wurtzite gallium phosphide (P6$_{3}$mc) (+2% (10$\bar{1}$0) biaxial strain, out-of-plane dimension fixed) was studied in GFN1-xTB (tight binding), where its lowest q = 0 optical phonon frequency ν$_{opt}$ (minus sign if imaginary) equals 74.31 1/cm.
ordered AlP$_{0.75}$As$_{0.25}$ (I$\bar{4}$2m) was studied in LDA, where its lowest q = 0 optical phonon frequency ν$_{opt}$ (minus sign if imaginary) equals 124.8 1/cm.
ordered Cd$_{0.5}$Hg$_{0.5}$Ni$_{2}$O$_{4}$ (I$\bar{4}$m2) was studied in PET-OMat-S (machine-learned potential), where its lowest q = 0 optical phonon frequency ν$_{opt}$ (minus sign if imaginary) equals 85.24 1/cm.
the hafnium tin oxide HfSn$_{3}$O$_{6}$ (P4/mmm) was studied in SevenNet-0 (machine-learned potential), where its lowest q = 0 optical phonon frequency ν$_{opt}$ (minus sign if imaginary) equals -176.8 1/cm.
Sb2SSeTe (R3m) was studied in PBE+D3(BJ), where its lowest q = 0 optical phonon frequency ν$_{opt}$ (minus sign if imaginary) equals 48.70 1/cm.
Within PET-OMat-S+D3(BJ) (machine-learned potential), 1T-HfS2 (P-3m1) (+2% uniaxial strain along [11-20]) is found to have a lowest q = 0 optical phonon frequency ν$_{opt}$ (minus sign if imaginary) of 140.0 1/cm.
Within PBEsol, ordered ZnS$_{0.5}$Se$_{0.5}$ (P$\bar{4}$m2) (-1% [100] uniaxial strain) is found to have a lowest q = 0 optical phonon frequency ν$_{opt}$ (minus sign if imaginary) of 69.33 1/cm.
intermetallic RhAl$_{3}$ (P4/mmm) was studied in PET-OMat-S (machine-learned potential), where its lowest q = 0 optical phonon frequency ν$_{opt}$ (minus sign if imaginary) equals 63.99 1/cm.
hcp copper was studied in PBE, where its lowest q = 0 optical phonon frequency ν$_{opt}$ (minus sign if imaginary) equals 105.8 1/cm.
Within PET-OMAD-S (machine-learned potential), In4AlBAs6 (C222) is found to have a lowest q = 0 optical phonon frequency ν$_{opt}$ (minus sign if imaginary) of 48.61 1/cm.
Within MACE-MPA-0+D3(BJ) (machine-learned potential), the yttrium scandium indium nitride YScInN$_{3}$ (Imm2) is found to have a lowest q = 0 optical phonon frequency ν$_{opt}$ (minus sign if imaginary) of 127.0 1/cm.
cubic perovskite cesium cadmium fluoride (+3% (111) biaxial strain, out-of-plane dimension fixed) was studied in PBE, where its lowest q = 0 optical phonon frequency ν$_{opt}$ (minus sign if imaginary) equals 58.34 1/cm, its average electronic part of the relative permittivity equals 2.576, its long-wavelength index of refraction (isotropic average) equals 1.605 and its birefringence (n$_{e}$ − n$_{o}$) equals -0.003.
silicon disulfide (P2$_{1}$/c) was studied in PBE+D3(BJ), where its lowest q = 0 optical phonon frequency ν$_{opt}$ (minus sign if imaginary) equals 80.36 1/cm and its average electronic part of the relative permittivity equals 4.798.
ordered Mg$_{1.5}$Cd$_{1.5}$CuO$_{4}$ (Pmm2) was studied in SevenNet-l3i5 (machine-learned potential), where its lowest q = 0 optical phonon frequency ν$_{opt}$ (minus sign if imaginary) equals 57.35 1/cm.
Within PBE, intermetallic MnCo$_{2}$ (P$\bar{3}$m1) is found to have a lowest q = 0 optical phonon frequency ν$_{opt}$ (minus sign if imaginary) of 119.6 1/cm.
the yttrium gallium aluminum nitride YGaAl$_{2}$N$_{4}$ (P3m1) was studied in r2SCAN, where its lowest q = 0 optical phonon frequency ν$_{opt}$ (minus sign if imaginary) equals 61.42 1/cm.
MnCoGeSi (P21) was studied in MACE-MPA-0 (machine-learned potential), where its lowest q = 0 optical phonon frequency ν$_{opt}$ (minus sign if imaginary) equals 128.8 1/cm.
Within PBEsol, Hg2SSe (P3m1) (on the lattice of Cd2SSe) is found to have a lowest q = 0 optical phonon frequency ν$_{opt}$ (minus sign if imaginary) of 15.69 1/cm.
Tl$_{3}$SbS$_{3}$ (R3m) (+0.75% [11$\bar{2}$0] uniaxial strain) was studied in PBEsol, where its lowest q = 0 optical phonon frequency ν$_{opt}$ (minus sign if imaginary) equals 31.89 1/cm.
Within PBEsol, ordered TaAs$_{1.5}$P$_{0.5}$ (Cm) is found to have a lowest q = 0 optical phonon frequency ν$_{opt}$ (minus sign if imaginary) of 125.9 1/cm.
ordered SrZr$_{0.5}$Ti$_{0.5}$O$_{3}$ (P4mm) was studied in PBE, where its lowest q = 0 optical phonon frequency ν$_{opt}$ (minus sign if imaginary) equals -159.3 1/cm, its average electronic part of the relative permittivity equals 5.090, its long-wavelength index of refraction (isotropic average) equals 2.256 and its birefringence (n$_{e}$ − n$_{o}$) equals -0.076.
scandia (R$\bar{3}$c) (-2% [0001] uniaxial strain) was studied in PBEsol, where its lowest q = 0 optical phonon frequency ν$_{opt}$ (minus sign if imaginary) equals 212.0 1/cm, its average electronic part of the relative permittivity equals 4.845, its long-wavelength index of refraction (isotropic average) equals 2.201 and its birefringence (n$_{e}$ − n$_{o}$) equals -0.099. As measured, unstrained Sc2O3 (Ia-3) has an electronic permittivity of 4 (square of refractive index) and a refractive index of 1.88 (at 550 nm).
B2 ScRu (Pm-3m) (-3.6% uniaxial strain along [001], other dimensions held) was studied in MACE-MPA-0 (machine-learned potential), where its lowest q = 0 optical phonon frequency ν$_{opt}$ (minus sign if imaginary) equals 164.3 1/cm.
the magnesium tin arsenide MgSnAs$_{2}$ (P3m1) was studied in PET-OMAD-S (machine-learned potential), where its lowest q = 0 optical phonon frequency ν$_{opt}$ (minus sign if imaginary) equals 46.26 1/cm.
Within SevenNet-l3i5 (machine-learned potential), the tantalum chromium nitride Ta$_{7}$CrN$_{8}$ (P$\bar{3}$m1) is found to have a lowest q = 0 optical phonon frequency ν$_{opt}$ (minus sign if imaginary) of -242.2 1/cm.
HfZrS3Se (P3m1) was studied in MACE-MPA-0+D3(BJ) (machine-learned potential), where its lowest q = 0 optical phonon frequency ν$_{opt}$ (minus sign if imaginary) equals 23.25 1/cm.
titanium monosilicide (Cmmm) was studied in LDA, where its lowest q = 0 optical phonon frequency ν$_{opt}$ (minus sign if imaginary) equals 147.0 1/cm.
the zirconium niobium nitride ZrNb$_{4}$N$_{5}$ (Immm) was studied in PET-MAD-S 1.6 (machine-learned potential), where its lowest q = 0 optical phonon frequency ν$_{opt}$ (minus sign if imaginary) equals -117.7 1/cm.
Within PET-OMat-S (machine-learned potential), cubic Laves phase ScAl$_{2}$ (+4.5% (001) biaxial strain, out-of-plane dimension fixed) is found to have a lowest q = 0 optical phonon frequency ν$_{opt}$ (minus sign if imaginary) of 136.5 1/cm.
ordered Cd$_{0.5}$Hg$_{0.5}$S$_{0.5}$Te$_{0.5}$ (P3m1) (+2% (0001) biaxial strain, out-of-plane dimension fixed) was studied in Stillinger-Weber (force field), where its lowest q = 0 optical phonon frequency ν$_{opt}$ (minus sign if imaginary) equals 55.15 1/cm.
Na$_{6}$CSe (P$\bar{6}$m2) was studied in MACE-MPA-0 (machine-learned potential), where its lowest q = 0 optical phonon frequency ν$_{opt}$ (minus sign if imaginary) equals -61.08 1/cm.
A sheet of SnSe (on the lattice of GeSe) was studied in PBEsol, where its lowest q = 0 optical phonon frequency ν$_{opt}$ (minus sign if imaginary) equals 30.77 1/cm.